Simulation summary

Calculations on CaAu2Ge2 in I4/mmm (r2SCAN structure) with r2SCAN+SOC + Boltzmann transport with a constant mean free path (remark: not checked against measurements) yield a three-axis-averaged transverse orbital Δρ/ρ(0) at Bℓ = 100 T nm (ℓ the mean free path) of 0.69 %, a three-axis-averaged transverse orbital Δρ/ρ(0) at Bℓ = 1000 T nm (ℓ the mean free path) of 24 %, a longitudinal orbital MR ratio [ρ(B) − ρ(0)]/ρ(0) at Bℓ = 100 T nm, three-axis mean of 0.19 % and a longitudinal orbital MR ratio [ρ(B) − ρ(0)]/ρ(0) at Bℓ = 1000 T nm, three-axis mean of 7.5 %. Calculations on ZrNi$_2$Al$_5$ in I4/mmm (structure optimized with r2SCAN) with HSE06 + Boltzmann transport with a constant mean free path (remark: not checked against measurements) yield a three-axis-averaged transverse orbital Δρ/ρ(0) at Bℓ = 100 T nm (ℓ the mean free path) of 1.4 %, a three-axis-averaged transverse orbital Δρ/ρ(0) at Bℓ = 1000 T nm (ℓ the mean free path) of 42 %, a longitudinal orbital MR ratio [ρ(B) − ρ(0)]/ρ(0) at Bℓ = 100 T nm, three-axis mean of 0.55 % and a longitudinal orbital MR ratio [ρ(B) − ρ(0)]/ρ(0) at Bℓ = 1000 T nm, three-axis mean of 16 %. Calculations on V2H in I41/amd (r2SCAN structure) with LAK + Boltzmann transport with a constant mean free path (remark: not checked against measurements) yield a three-axis-averaged transverse orbital Δρ/ρ(0) at Bℓ = 100 T nm (ℓ the mean free path) of 1.7 %, a three-axis-averaged transverse orbital Δρ/ρ(0) at Bℓ = 1000 T nm (ℓ the mean free path) of 41 %, a longitudinal orbital MR ratio [ρ(B) − ρ(0)]/ρ(0) at Bℓ = 100 T nm, three-axis mean of 0.85 % and a longitudinal orbital MR ratio [ρ(B) − ρ(0)]/ρ(0) at Bℓ = 1000 T nm, three-axis mean of 14 %. With PBEsol + Boltzmann transport with a constant mean free path, we obtain for CaMgPb in Pnma (r2SCAN-optimized geometry with lattice parameters b < a < c) (remark: not checked against measurements; its Fermi surface is small, so slight doping could change this greatly) a three-axis-averaged transverse orbital Δρ/ρ(0) at Bℓ = 100 T nm (ℓ the mean free path) of 3.5 %, a three-axis-averaged transverse orbital Δρ/ρ(0) at Bℓ = 1000 T nm (ℓ the mean free path) of 130 %, a longitudinal orbital MR ratio [ρ(B) − ρ(0)]/ρ(0) at Bℓ = 100 T nm, three-axis mean of 0.72 % and a longitudinal orbital MR ratio [ρ(B) − ρ(0)]/ρ(0) at Bℓ = 1000 T nm, three-axis mean of 13 %. Calculations on HfNi2Si2 in I4/mmm (r2SCAN structure) with r2SCAN+SOC + Boltzmann transport with a constant mean free path (remark: not checked against measurements) yield a three-axis-averaged transverse orbital Δρ/ρ(0) at Bℓ = 100 T nm (ℓ the mean free path) of 0.71 %, a three-axis-averaged transverse orbital Δρ/ρ(0) at Bℓ = 1000 T nm (ℓ the mean free path) of 25 %, a longitudinal orbital MR ratio [ρ(B) − ρ(0)]/ρ(0) at Bℓ = 100 T nm, three-axis mean of 0.33 % and a longitudinal orbital MR ratio [ρ(B) − ρ(0)]/ρ(0) at Bℓ = 1000 T nm, three-axis mean of 16 %. With r2SCAN + Boltzmann transport with a constant mean free path, we obtain for IrGe in Pnma (r2SCAN-optimized geometry with lattice parameters b < a < c) (remark: not checked against measurements) a three-axis-averaged transverse orbital Δρ/ρ(0) at Bℓ = 100 T nm (ℓ the mean free path) of 1.2 %, a three-axis-averaged transverse orbital Δρ/ρ(0) at Bℓ = 1000 T nm (ℓ the mean free path) of 30 %, a longitudinal orbital MR ratio [ρ(B) − ρ(0)]/ρ(0) at Bℓ = 100 T nm, three-axis mean of 0.68 % and a longitudinal orbital MR ratio [ρ(B) − ρ(0)]/ρ(0) at Bℓ = 1000 T nm, three-axis mean of 17 %. Calculations on Zr$_4$CuP in P4/mcc (structure optimized with r2SCAN) with r2SCAN + Boltzmann transport with a constant mean free path (remark: not checked against measurements) yield a three-axis-averaged transverse orbital Δρ/ρ(0) at Bℓ = 100 T nm (ℓ the mean free path) of 5.3 %, a three-axis-averaged transverse orbital Δρ/ρ(0) at Bℓ = 1000 T nm (ℓ the mean free path) of 110 %, a longitudinal orbital MR ratio [ρ(B) − ρ(0)]/ρ(0) at Bℓ = 100 T nm, three-axis mean of 2.2 % and a longitudinal orbital MR ratio [ρ(B) − ρ(0)]/ρ(0) at Bℓ = 1000 T nm, three-axis mean of 28 %. With r2SCAN + Boltzmann transport with a constant mean free path, we obtain for Li$_2$BaMg$_2$Ge$_2$ in R$\bar{3}$m (structure optimized with r2SCAN) (remark: not checked against measurements; its Fermi surface is small, so slight doping could change this greatly) a three-axis-averaged transverse orbital Δρ/ρ(0) at Bℓ = 100 T nm (ℓ the mean free path) of 5.3 %, a three-axis-averaged transverse orbital Δρ/ρ(0) at Bℓ = 1000 T nm (ℓ the mean free path) of 220 %, a longitudinal orbital MR ratio [ρ(B) − ρ(0)]/ρ(0) at Bℓ = 100 T nm, three-axis mean of 1.8 % and a longitudinal orbital MR ratio [ρ(B) − ρ(0)]/ρ(0) at Bℓ = 1000 T nm, three-axis mean of 30 %.